[DFT-PBEsol] Fr2AgYBr2Cl4 (I4/mmm, #139): elastic-constant Debye temperature T_D = 146.2 K